Relaxed structures from a DFT study of these cases:
- an N vacancy with added 2 H near the interface of Al2SiO5 on GaN(0001)
- an N vacancy near the interface of Al2SiO5 on GaN(0001)

They can include metastable forms and reference structures, such as a clean host or a free molecule. Learned potentials proposed many of the starting structures, and made any amorphous part.

A periodic cell (Al30Ga75H6N74O76Si15, charge +1), relaxed in r2SCAN:
276
Lattice="11.4785 0 0 -0.4415 11.47 0 0.5053 -0.5656 23.5528" pbc="T T T"
N 3.588 0.928 0.028
N 7.238 8.608 0.045
N 0.997 10.141 0.034
N 0.468 1.668 0.058
N 2.696 3.969 0.084
N 8.074 5.558 0.075
N 10.283 7.851 0.061
N 9.38 10.875 0.073
Ga 8.46 0.729 0.497
Ga 5.385 1.498 0.493
Ga 7.571 3.739 0.546
Ga 3.639 7.537 0.541
Ga 10.683 3.01 0.641
Ga 4.509 4.524 0.575
Ga 1.416 5.303 0.624
Ga 9.874 6.011 0.609
Ga 6.696 6.83 0.627
Ga 5.851 9.835 0.565
Ga 2.817 10.56 0.589
Ga 2.244 2.197 0.684
Ga 0.585 8.337 0.652
Ga 8.938 9.084 0.722
Ga -0.332 11.38 0.707
N 8.47 0.692 2.48
N 5.396 1.449 2.477
N 7.594 3.746 2.513
N 4.513 4.506 2.545
N 3.618 7.565 2.536
N 5.849 9.882 2.532
N 2.288 2.2 2.612
N 10.68 2.989 2.585
N 1.422 5.308 2.574
N 9.822 6.046 2.569
N 6.723 6.812 2.586
N 0.562 8.339 2.586
N 8.948 9.102 2.639
N 2.758 10.622 2.554
N -0.348 11.377 2.624
Ga 6.715 0.189 3.164
Ga 3.643 0.929 3.183
Ga 0.513 1.703 3.222
Ga 8.902 2.474 3.168
Ga 5.831 3.234 3.153
Ga 2.75 4.016 3.169
Ga 11.139 4.775 3.205
Ga 8.045 5.528 3.183
Ga 4.947 6.293 3.173
Ga 1.884 7.072 3.229
Ga 10.276 7.821 3.23
Ga 7.159 8.595 3.204
Ga 4.081 9.343 3.173
Ga 1.003 10.12 3.227
Ga 9.35 10.9 3.219
N 6.719 0.182 5.133
N 8.907 2.469 5.129
N 5.827 3.232 5.119
N 2.743 4.023 5.125
N 8.046 5.521 5.148
N 4.948 6.292 5.138
N 4.075 9.355 5.144
N 3.622 0.942 5.154
N 0.507 1.698 5.164
N 11.139 4.769 5.153
N 1.871 7.08 5.179
N 10.275 7.834 5.181
N 7.161 8.593 5.16
N 0.992 10.129 5.18
N 9.366 10.892 5.169
Ga 2.273 2.248 5.716
Ga 11.575 -0.088 5.819
Ga 8.485 0.691 5.785
Ga 5.395 1.458 5.754
Ga 10.67 2.989 5.766
Ga 7.583 3.737 5.774
Ga 4.511 4.51 5.766
Ga 1.425 5.292 5.777
Ga 9.815 6.044 5.775
Ga 6.71 6.801 5.766
Ga 3.647 7.572 5.798
Ga 0.56 8.355 5.832
Ga 8.93 9.101 5.791
Ga 5.835 9.863 5.786
Ga 2.758 10.616 5.799
N 8.499 0.682 7.738
N 5.364 1.444 7.73
N 2.227 2.278 7.661
N 10.665 2.994 7.72
N 7.564 3.718 7.743
N 4.505 4.493 7.732
N 1.422 5.307 7.729
N 9.825 6.048 7.724
N 6.708 6.79 7.721
N 3.656 7.57 7.75
N 8.943 9.093 7.749
N 5.839 9.855 7.743
N 11.582 -0.097 7.794
N 0.586 8.386 7.794
N 2.767 10.635 7.798
Ga 3.555 1.003 8.182
Ga 6.723 0.177 8.338
Ga 0.485 1.712 8.343
Ga 2.732 4.038 8.346
Ga 11.145 4.769 8.342
Ga 8.048 5.522 8.306
Ga 8.918 2.469 8.364
Ga 5.794 3.208 8.41
Ga 4.95 6.27 8.394
Ga 1.897 7.077 8.39
Ga 10.293 7.833 8.365
Ga 7.174 8.567 8.355
Ga 4.093 9.33 8.448
Ga 9.361 10.864 8.419
Ga 1.023 10.16 8.51
H 3.172 1.365 9.815
N 8.075 5.495 10.236
N 6.78 0.161 10.254
N 0.446 1.699 10.318
N 8.929 2.474 10.331
N 2.723 4.046 10.331
N 11.168 4.752 10.299
N 1.926 7.065 10.327
N 10.365 7.815 10.307
N 7.208 8.516 10.304
N 5.738 3.078 10.392
N 4.966 6.187 10.356
N 4.16 9.229 10.4
N 9.36 10.839 10.406
N 1.121 10.229 10.54
Ga 2.169 2.304 10.798
Ga 7.547 3.735 10.834
Ga 9.839 6.039 10.84
Ga 6.735 6.736 10.879
Ga 5.937 9.823 10.893
Ga 11.546 -0.083 11.041
Ga 8.483 0.693 10.957
Ga 5.305 1.148 11.025
Ga 10.661 3.018 10.965
Ga 4.496 4.439 11.034
Ga 1.414 5.334 10.959
Ga 0.652 8.364 10.958
Ga 8.966 8.999 11.005
Ga 3.68 7.465 11.124
Ga 3.099 10.584 11.331
H 9.044 8.657 12.492
O 2.228 2.045 12.636
O 6.014 10.432 12.6
O 7.605 3.861 12.687
O 9.82 5.699 12.693
O 6.85 6.401 12.673
O 0.972 8.13 12.777
O 11.132 0.326 12.902
O 8.457 1.084 12.852
O 11.091 3.135 12.875
O 4.187 4.011 12.921
O 1.186 5.412 12.863
O 3.595 6.903 12.876
O 5.644 1.699 13.045
O 3.369 9.915 13.045
H 5.671 0.817 13.489
Al 0.619 1.752 13.476
Al 7.382 2.342 13.495
Al 11.133 4.813 13.496
Al 8.226 5.47 13.493
Al 3.793 2.227 13.592
Al 2.143 6.632 13.783
Al 9.574 0.118 13.898
O 8.129 10.071 14.019
Si 6.446 10.053 14.082
Si 0.544 8.789 14.195
Al 6.322 6.994 14.276
O 3.574 0.714 14.385
Si 4.249 4.703 14.445
Si 2.893 10.613 14.401
O 10.48 8.856 14.47
O 1.3 10.19 14.466
O 8.104 7.007 14.634
O 5.922 8.619 14.562
O 8.819 4.458 14.822
O 5.551 5.521 14.819
Al 8.824 8.6 14.858
O 6.408 -0.294 15.116
O 0.913 1.734 15.134
O 4.01 3.18 15.14
O 2.941 5.474 15.101
O 1.162 7.52 15.094
O 7.269 2.351 15.158
O 11.22 5.229 15.275
O 9.826 0.711 15.476
O 3.541 10.24 15.903
Si 9.782 4.736 16.023
Al 0.101 6.744 16.447
O 8.6 9.228 16.413
Al 1.056 0.817 16.538
Si 6.706 2.429 16.614
Al 5.603 -0.368 16.663
O 5.315 1.536 16.815
Al 3.612 2.446 16.816
O 10.12 3.346 16.841
O 9.689 6.098 16.942
O 0.754 10.585 16.902
Al 9.503 1.338 17.015
O 1.801 3.508 17.023
Al 2.791 5.069 16.988
O 2.703 0.978 17.234
O 6.64 3.897 17.218
O 1.464 6.186 17.436
O 11.148 8.15 17.393
Al 2.647 10.643 17.43
O 7.787 1.579 17.558
Al 0.243 3.237 17.724
O 3.888 6.626 17.687
O 6.704 6.785 17.696
O 6.521 10.155 17.74
O 4.046 3.927 17.752
Si 8.134 9.703 17.829
O 11.324 1.387 17.874
Si 0.377 9.419 17.985
O 9.378 -0.288 18.22
Al 8.421 6.733 18.218
O 2.014 9.062 18.215
O 4.206 10.848 18.241
Si 5.325 6.919 18.509
Al 2.414 7.337 18.462
Al 5.603 4.112 18.601
O 8.421 8.445 18.818
O 11.305 4.121 19.156
O 4.976 8.327 19.25
Al 5.443 10.085 19.226
O 11.224 10.176 19.226
Al 10.751 0.142 19.262
O 8.809 5.31 19.264
Al 7.546 1.725 19.409
O 9.167 2.546 19.447
O 5.401 5.613 19.544
O 6.202 2.818 19.628
Si 9.751 4.097 19.665
O 7.104 0.07 19.965
O 2.066 6.965 20.059
O 10.681 0.903 20.903
O 5.352 10.027 21.088
O 1.743 -0.369 21.29
O 7.663 1.975 21.342
O 1.415 2.57 21.3
O 10.116 3.821 21.291
O 2.331 4.728 21.307
O 9.389 7.3 21.293
O 6.353 7.507 21.345
O 8.049 9.854 21.345
O 4.609 2.607 21.408
O 0.236 8.648 21.45
O 2.933 9.053 21.356
Al 9.437 2.146 21.541
Si 6.237 2.935 21.519
O 6.691 4.479 21.491
Al 5.673 5.884 21.507
O 0.28 6.024 21.468
Si 2.424 6.355 21.5
O 4.055 6.686 21.499
Al 4.609 8.444 21.544
Si 6.761 10.797 21.485
Al 0.46 4.237 21.572
Al 7.934 8.137 21.697
Al 0.832 0.993 21.756
Al 3.05 3.205 21.79
Si 1.521 9.595 21.81
Si 10.873 7.317 21.855
H 4.043 0.362 22.56
H 8.541 5.008 22.607
H 9.884 10.229 22.607
N 7.181 -0.34 23.256
N 9.465 1.937 23.431
N 6.314 2.695 23.415
N 2.317 6.528 23.369
N 11.691 4.174 23.511
N 5.477 5.723 23.527
N 4.63 8.742 23.501

A periodic cell (Al30Ga75H6N74O76Si15, charge +3), relaxed in r2SCAN:
276
Lattice="11.4785 0 0 -0.4415 11.47 0 0.5053 -0.5656 23.5528" pbc="T T T"
N 3.593 0.922 0.036
N 7.243 8.606 0.033
N 1 10.135 0.045
N 0.474 1.667 0.068
N 2.701 3.963 0.08
N 8.077 5.554 0.069
N 10.288 7.846 0.058
N 9.388 10.874 0.076
Ga 8.464 0.726 0.485
Ga 5.391 1.496 0.482
Ga 7.574 3.738 0.535
Ga 3.643 7.528 0.513
Ga 5.859 9.832 0.542
Ga 10.687 3.011 0.63
Ga 4.512 4.518 0.56
Ga 1.415 5.292 0.604
Ga 9.88 6.001 0.581
Ga 6.703 6.829 0.606
Ga 0.587 8.329 0.641
Ga 2.823 10.551 0.575
Ga 2.25 2.196 0.673
Ga 8.941 9.08 0.699
Ga -0.326 11.379 0.703
N 8.475 0.692 2.476
N 5.402 1.448 2.484
N 7.601 3.744 2.511
N 4.513 4.502 2.545
N 3.623 7.555 2.524
N 5.857 9.879 2.52
N 2.297 2.196 2.617
N 10.687 2.987 2.587
N 1.425 5.293 2.569
N 9.826 6.035 2.554
N 6.728 6.81 2.577
N 0.565 8.33 2.592
N 8.949 9.1 2.626
N 2.762 10.618 2.572
N -0.344 11.379 2.639
Ga 6.724 0.182 3.138
Ga 5.839 3.24 3.13
Ga 4.955 6.288 3.147
Ga 4.098 9.325 3.128
Ga 3.652 0.934 3.158
Ga 0.521 1.712 3.203
Ga 8.909 2.472 3.151
Ga 2.755 4.011 3.157
Ga 11.142 4.772 3.191
Ga 8.05 5.527 3.158
Ga 1.895 7.054 3.197
Ga 10.265 7.809 3.191
Ga 7.162 8.589 3.18
Ga 1 10.111 3.2
Ga 9.342 10.895 3.188
N 6.729 0.174 5.12
N 8.919 2.467 5.125
N 5.84 3.246 5.108
N 2.747 4.006 5.141
N 8.049 5.525 5.134
N 4.952 6.29 5.126
N 4.097 9.33 5.119
N 3.637 0.946 5.183
N 0.525 1.714 5.173
N 11.145 4.767 5.155
N 1.885 7.053 5.161
N 10.254 7.821 5.154
N 7.164 8.591 5.15
N 0.982 10.117 5.213
N 9.352 10.888 5.151
Ga 11.536 -0.056 5.737
Ga 5.443 1.474 5.7
Ga 2.282 2.248 5.722
Ga 7.601 3.746 5.747
Ga 4.516 4.517 5.747
Ga 6.713 6.798 5.745
Ga 0.539 8.284 5.733
Ga 2.794 10.592 5.674
Ga 8.485 0.696 5.769
Ga 10.67 2.996 5.763
Ga 1.428 5.274 5.774
Ga 9.81 6.034 5.757
Ga 3.654 7.556 5.776
Ga 8.925 9.096 5.768
Ga 5.847 9.858 5.765
N 8.499 0.688 7.733
N 5.411 1.472 7.704
N 10.688 2.983 7.731
N 7.591 3.731 7.719
N 4.5 4.511 7.72
N 1.433 5.282 7.741
N 9.828 6.042 7.715
N 6.704 6.796 7.71
N 3.646 7.568 7.744
N 0.559 8.316 7.737
N 8.939 9.098 7.738
N 5.828 9.865 7.738
N 11.55 -0.072 7.769
N 2.283 2.231 7.774
N 2.775 10.609 7.766
Ga 3.639 0.956 7.954
Ga 0.974 10.117 7.957
Ga 6.731 0.183 8.32
Ga 11.145 4.767 8.346
Ga 8.049 5.533 8.293
Ga 7.165 8.57 8.342
Ga 0.502 1.715 8.37
Ga 8.924 2.476 8.36
Ga 5.82 3.264 8.357
Ga 2.757 4.036 8.374
Ga 4.955 6.279 8.389
Ga 1.9 7.054 8.383
Ga 10.258 7.819 8.355
Ga 4.099 9.311 8.425
Ga 9.332 10.864 8.412
N 6.709 0.21 10.243
N 8.068 5.537 10.224
N 0.466 1.71 10.34
N 8.917 2.484 10.332
N 5.768 3.23 10.317
N 11.163 4.763 10.306
N 1.894 7.093 10.324
N 10.324 7.83 10.297
N 7.172 8.555 10.29
N 2.743 4.055 10.363
N 4.947 6.239 10.357
N 4.103 9.282 10.39
N 9.316 10.869 10.392
H 3.866 0.715 10.756
Ga 7.58 3.798 10.86
Ga 9.817 6.046 10.856
Ga 6.729 6.772 10.893
Ga 5.903 9.858 10.902
Ga 8.434 0.708 10.985
Ga 5.505 1.452 11
Ga 2.019 2.488 11.02
Ga 10.62 3.047 10.997
Ga 1.393 5.364 10.994
Ga 0.56 8.273 11.036
Ga 8.923 9.026 11.015
Ga 11.411 0.016 11.12
Ga 4.512 4.511 11.105
Ga 3.655 7.471 11.131
N 1.006 10.236 11.208
Ga 2.954 10.425 11.354
H 0.948 10.204 12.239
H 9.074 8.731 12.5
O 6.092 10.412 12.576
O 2.217 2.012 12.745
O 7.553 3.831 12.7
O 9.789 5.678 12.69
O 6.838 6.397 12.671
O 8.346 1.09 12.844
O 5.462 1.787 12.821
O 0.917 8.016 12.837
O 11.107 3.144 12.874
O 4.131 4.101 12.937
O 1.178 5.384 12.884
O 3.541 6.996 12.884
O 11.036 0.388 12.954
O 3.487 10.199 13.049
Al 7.128 2.27 13.444
Al 11.101 4.818 13.537
Al 8.192 5.435 13.523
Al 0.567 1.76 13.586
Al 3.87 2.192 13.651
Al 2.137 6.6 13.835
Al 9.458 0.173 13.948
Si 6.428 10.074 14.094
O 8.122 10.072 14.057
Al 6.324 7.02 14.285
Si 0.536 8.731 14.259
O 1.336 10.135 14.367
Si 4.264 4.714 14.483
O 5.885 8.633 14.54
O 10.476 8.832 14.505
Si 2.898 10.692 14.465
O 3.435 0.8 14.58
O 8.097 7.012 14.634
O 8.86 4.443 14.824
O 5.563 5.547 14.824
Al 8.816 8.606 14.904
O 7.104 2.414 15.102
O 2.951 5.482 15.129
O 6.422 -0.298 15.156
O 0.821 1.744 15.234
O 4.061 3.2 15.162
O 1.182 7.505 15.162
O 11.23 5.233 15.301
O 9.73 0.785 15.497
O 3.539 10.233 15.922
Si 9.788 4.74 16.052
Al 0.093 6.731 16.508
O 8.62 9.224 16.459
Al 1.064 0.824 16.621
Si 6.669 2.447 16.603
Al 5.63 -0.36 16.7
Al 3.61 2.432 16.846
O 5.296 1.536 16.855
O 10.126 3.369 16.892
O 0.762 10.567 16.856
O 1.808 3.504 17.04
Al 2.796 5.067 17.032
O 9.69 6.11 16.955
Al 9.495 1.376 17.062
O 6.635 3.911 17.225
O 2.694 0.976 17.329
O 11.148 8.151 17.427
O 7.763 1.595 17.533
O 1.462 6.173 17.482
Al 2.662 10.645 17.464
O 3.888 6.629 17.705
O 6.703 6.805 17.718
Al 0.256 3.243 17.762
O 4.045 3.923 17.777
O 6.526 10.145 17.767
O 11.318 1.393 17.915
Si 8.137 9.71 17.868
Si 0.384 9.432 17.981
Al 8.418 6.744 18.245
O 2.017 9.073 18.226
O 9.364 -0.271 18.254
O 4.219 10.843 18.26
Si 5.323 6.924 18.529
Al 2.417 7.348 18.481
Al 5.606 4.114 18.613
O 8.42 8.452 18.862
O 11.32 4.11 19.213
Al 5.447 10.083 19.248
O 11.248 10.21 19.215
Al 10.743 0.152 19.286
O 8.812 5.306 19.266
O 4.961 8.324 19.288
Al 7.542 1.72 19.395
O 9.169 2.535 19.427
O 6.21 2.822 19.64
O 5.404 5.613 19.558
Si 9.742 4.087 19.674
O 7.096 0.072 19.967
O 2.069 6.984 20.079
O 10.678 0.902 20.928
O 5.363 10.028 21.107
O 1.748 -0.369 21.306
O 7.668 1.965 21.345
O 1.419 2.563 21.296
O 10.092 3.811 21.302
O 2.335 4.723 21.297
O 9.394 7.296 21.291
O 6.359 7.503 21.345
O 4.615 2.598 21.417
O 2.944 9.06 21.373
O 8.061 9.869 21.353
Si 6.243 2.93 21.507
Al 0.457 4.227 21.526
O 6.7 4.473 21.501
Al 5.681 5.877 21.499
O 0.283 6.018 21.468
Si 2.429 6.347 21.502
O 4.06 6.679 21.515
Al 4.617 8.437 21.523
O 0.239 8.649 21.453
Si 6.769 10.807 21.487
Al 9.435 2.136 21.554
Al 7.941 8.144 21.673
Al 0.836 0.992 21.76
Al 3.054 3.199 21.777
Si 10.88 7.313 21.846
Si 1.526 9.593 21.811
H 4.048 0.356 22.567
H 8.54 4.999 22.601
H 9.898 10.234 22.609
N 7.187 -0.341 23.263
N 9.467 1.933 23.443
N 6.32 2.69 23.421
N 2.318 6.518 23.373
N 11.694 4.166 23.494
N 5.484 5.715 23.53
N 4.635 8.736 23.504

A periodic cell (Al30Ga75H6N74O76Si15, charge +3), relaxed in r2SCAN:
276
Lattice="11.4785 0 0 -0.4415 11.47 0 0.5053 -0.5656 23.5528" pbc="T T T"
N 7.226 8.584 0.043
N 0.989 10.122 0.036
N 3.574 0.913 0.062
N 0.459 1.657 0.085
N 2.673 3.946 0.095
N 8.05 5.544 0.086
N 10.271 7.836 0.059
N 9.368 10.854 0.07
Ga 8.453 0.709 0.491
Ga 5.383 1.474 0.482
Ga 7.557 3.724 0.536
Ga 3.619 7.514 0.503
Ga 5.842 9.814 0.539
Ga 10.661 3.012 0.618
Ga 4.492 4.508 0.552
Ga 1.386 5.293 0.591
Ga 9.859 5.991 0.583
Ga 6.676 6.813 0.617
Ga 0.573 8.313 0.635
Ga 2.808 10.529 0.566
Ga 2.227 2.184 0.698
Ga 8.923 9.063 0.711
Ga -0.349 11.355 0.688
N 8.46 0.676 2.478
N 5.391 1.431 2.497
N 7.581 3.732 2.509
N 4.497 4.498 2.533
N 3.591 7.538 2.517
N 5.83 9.862 2.514
N 10.654 2.98 2.579
N 1.393 5.295 2.562
N 9.803 6.028 2.557
N 6.7 6.799 2.582
N 0.537 8.316 2.577
N 8.924 9.085 2.635
N 2.738 10.593 2.567
N -0.377 11.355 2.615
N 2.278 2.177 2.691
Ga 6.718 0.153 3.139
Ga 3.659 0.881 3.123
Ga 5.821 3.239 3.122
Ga 2.739 4.047 3.119
Ga 4.076 9.3 3.133
Ga 0.443 1.674 3.176
Ga 8.879 2.457 3.158
Ga 11.114 4.763 3.193
Ga 8.027 5.519 3.16
Ga 4.928 6.285 3.154
Ga 1.861 7.057 3.214
Ga 10.248 7.8 3.21
Ga 7.136 8.578 3.189
Ga 0.963 10.091 3.196
Ga 9.321 10.876 3.209
N 6.722 0.146 5.109
N 8.892 2.45 5.13
N 5.82 3.256 5.088
N 2.725 4.017 5.128
N 8.022 5.521 5.129
N 4.918 6.276 5.128
N 4.062 9.304 5.108
N 0.478 1.676 5.173
N 11.115 4.746 5.152
N 1.839 7.054 5.176
N 10.229 7.817 5.169
N 7.122 8.588 5.152
N 0.927 10.098 5.153
N 9.34 10.88 5.165
N 3.625 0.902 5.3
Ga 2.255 2.225 5.326
Ga 5.5 1.485 5.678
Ga 6.682 6.794 5.746
Ga 2.697 10.47 5.719
Ga 11.533 -0.113 5.819
Ga 8.471 0.674 5.793
Ga 10.641 2.981 5.777
Ga 7.585 3.746 5.752
Ga 4.497 4.508 5.761
Ga 1.386 5.273 5.781
Ga 9.783 6.028 5.758
Ga 3.617 7.537 5.794
Ga 0.505 8.316 5.809
Ga 8.886 9.089 5.776
Ga 5.796 9.845 5.785
Ga 3.654 0.888 7.584
N 5.416 1.488 7.656
N 10.653 2.968 7.734
N 7.558 3.73 7.714
N 4.462 4.505 7.723
N 1.392 5.263 7.734
N 9.792 6.029 7.707
N 6.663 6.797 7.702
N 8.869 9.097 7.736
N 2.7 10.566 7.72
N 11.517 -0.091 7.79
N 8.448 0.678 7.755
N 3.599 7.56 7.757
N 0.52 8.369 7.771
N 5.747 9.866 7.755
N 2.307 2.171 8.097
Ga 6.67 0.177 8.346
Ga 8.007 5.535 8.29
Ga 10.211 7.826 8.319
Ga 0.399 1.677 8.431
Ga 8.879 2.47 8.377
Ga 5.788 3.262 8.367
Ga 2.731 4.096 8.438
Ga 11.104 4.753 8.353
Ga 4.92 6.283 8.385
Ga 1.83 7.059 8.37
Ga 7.094 8.578 8.351
Ga 0.95 10.159 8.45
Ga 9.293 10.853 8.43
Ga 4.004 9.32 8.47
H 2.569 1.896 9.051
N 8.009 5.545 10.213
N 6.588 0.223 10.273
N 8.889 2.477 10.344
N 5.761 3.266 10.321
N 11.108 4.74 10.297
N 4.911 6.23 10.344
N 1.805 7.056 10.31
N 10.201 7.821 10.258
N 7.044 8.584 10.287
N 0.467 1.706 10.401
N 2.691 4.07 10.425
N 0.909 10.208 10.43
N 9.246 10.86 10.419
N 3.944 9.261 10.461
H 3.684 1.32 10.681
Ga 9.766 6.038 10.804
Ga 0.443 8.318 10.844
Ga 7.558 3.805 10.866
Ga 6.679 6.788 10.895
Ga 5.733 9.871 10.936
Ga 8.36 0.698 10.976
Ga 5.392 1.507 10.998
Ga 10.618 3.02 11.031
Ga 1.315 5.344 11.019
Ga 8.808 9.02 11.005
Ga 11.424 -0.058 11.083
Ga 2.122 2.389 11.069
Ga 4.48 4.518 11.1
Ga 3.585 7.41 11.08
Ga 2.508 10.011 11.524
H 8.904 8.567 12.455
O 1.16 8.685 12.55
O 9.769 5.739 12.623
O 6.062 10.355 12.609
O 7.564 3.847 12.719
O 6.824 6.417 12.676
O 8.349 1.082 12.835
O 5.478 1.815 12.844
O 2.239 2.058 12.844
O 11.101 0.371 12.935
O 11.11 3.17 12.902
O 1.058 5.509 12.903
O 3.51 7.002 12.858
O 4.165 4.153 12.963
O 3.357 10.636 12.978
Al 7.153 2.269 13.453
Al 8.216 5.452 13.482
Al 0.573 1.785 13.618
Al 10.967 4.843 13.599
Al 3.902 2.241 13.664
Al 9.508 0.177 13.891
Al 2.236 6.45 13.871
O 8.198 10.066 13.992
Si 0.665 8.899 14.098
Si 6.509 10.075 14.099
Al 6.398 7.061 14.3
O 10.586 8.788 14.296
Si 4.379 4.733 14.511
Si 2.915 10.871 14.519
O 8.171 7.01 14.601
O 5.957 8.66 14.621
O 1.392 10.26 14.555
O 9.172 4.489 14.684
O 3.501 0.97 14.8
Al 8.94 8.602 14.812
O 5.639 5.605 14.87
O 1.288 7.578 14.903
O 6.556 -0.263 15.149
O 7.28 2.496 15.109
O 4.267 3.226 15.167
O 3.011 5.416 15.155
O 0.841 1.784 15.268
O 11.314 5.383 15.347
O 9.766 0.79 15.441
O 3.638 10.32 15.915
Si 9.87 4.843 16.081
Al 0.276 6.871 16.335
O 8.707 9.24 16.367
Si 6.844 2.459 16.609
Al 1.213 1.052 16.734
Al 3.905 2.333 16.747
Al 5.298 11.065 16.677
O 5.505 1.494 16.846
O 9.599 6.177 16.949
Al 9.579 1.229 17.046
O 10.133 3.499 16.961
O 0.881 10.774 16.982
Al 2.773 5.007 17.072
O 1.664 3.593 17.154
O 11.255 8.303 17.165
O 6.703 3.901 17.261
O 2.853 1.091 17.419
O 1.528 6.285 17.402
Al 2.746 10.725 17.485
O 7.906 1.609 17.565
O 4.072 3.854 17.719
O 3.92 6.584 17.714
O 6.706 6.802 17.716
O 6.6 10.099 17.727
Si 8.214 9.667 17.792
Al 11.642 3.329 17.902
Si 0.463 9.502 17.921
O 11.312 1.442 17.974
O 9.446 -0.319 18.199
Al 8.41 6.725 18.228
O 2.084 9.107 18.185
O 4.32 10.847 18.253
Si 5.338 6.894 18.533
Al 2.486 7.386 18.463
Al 5.609 4.076 18.608
O 8.489 8.433 18.799
Al 5.525 10.05 19.229
O 11.255 10.136 19.204
Al 10.783 0.101 19.303
O 8.768 5.33 19.312
O 4.969 8.305 19.278
Al 7.548 1.699 19.413
O 11.285 4.143 19.406
O 9.136 2.568 19.558
O 6.186 2.769 19.638
O 5.412 5.576 19.556
Si 9.669 4.129 19.789
O 7.171 0.019 19.936
O 2.068 6.977 20.038
O 10.66 0.877 20.933
O 5.383 10.014 21.088
O 1.724 -0.371 21.305
O 1.389 2.551 21.301
O 2.326 4.707 21.277
O 9.39 7.271 21.295
O 6.354 7.474 21.337
O 7.61 1.892 21.375
O 4.583 2.569 21.429
O 10.007 3.849 21.41
O 2.936 9.067 21.352
O 8.068 9.829 21.369
Al 9.394 2.13 21.547
Si 6.209 2.89 21.518
Al 0.423 4.225 21.472
O 6.672 4.432 21.502
Al 5.661 5.852 21.494
O 0.315 6.036 21.477
Si 2.396 6.337 21.475
O 4.039 6.67 21.495
Al 4.606 8.427 21.505
O 0.225 8.649 21.455
Si 6.788 10.787 21.484
Al 7.932 8.107 21.695
Al 0.812 0.985 21.775
Al 3.023 3.184 21.783
Si 1.516 9.588 21.802
Si 10.874 7.312 21.852
H 4.017 0.366 22.593
H 8.523 4.986 22.619
H 9.861 10.207 22.604
N 7.178 -0.365 23.265
N 9.444 1.914 23.44
N 6.295 2.672 23.434
N 2.305 6.509 23.359
N 11.675 4.162 23.481
N 5.462 5.701 23.519
N 4.621 8.722 23.49
